The reaction tBuCOOH → C5H10O2(CH3)* (in which the surface's Si-C bond parts, with what it took from the surface in brackets; tBuCOOH = pivalic acid) on amorphous SiO<sub>2</sub> with a methylated surface, used as a model of SiOCH, having 2.8 Si-CH<sub>3</sub> and 1.4 OH per square nanometer (in-plane cell area 1.45 nm², pressure of the gas 10 Pa) was studied in transition-state theory on optB88-vdW//r2SCAN+rVV10 (remark: r2SCAN+rVV10 missed its lab check on sticking probabilities; one patch of a glass that a learned potential made; the slab may have a lower form; with estimated vibrations), where its log10 of the net rate per site in s⁻¹, ignoring competing reactions (150 °C) equals -30.2, its log10 of the net rate per site in s⁻¹, ignoring competing reactions (250 °C) equals -24.7, its log10 of the net rate per site in s⁻¹, ignoring competing reactions (350 °C) equals -21.0 and its log10 of the net rate per site in s⁻¹, ignoring competing reactions (450 °C) equals -18.3.